Simulation summary

Within PBE, ordered Ba<sub>0.5</sub>Ca<sub>0.5</sub>MgO<sub>2</sub> [P4/mmm] is found to have a density of 4.120 g/cm³, a mean distance to the nearest neighbour of 2.203 Å, a lattice constant a of 4.079 Å, a lattice constant c of 7.024 Å and a mean distance from the Mg site to its 4 nearest neighbours of 2.040 Å.
CaIn2SbP [P63mc] was studied in PBE, where its density equals 4.840 g/cm³, its mean distance to the nearest neighbour equals 2.819 Å, its lattice constant a equals 4.292 Å, its lattice constant c equals 18.17 Å and its mean distance from the Sb site to its 6 nearest neighbours equals 3.035 Å.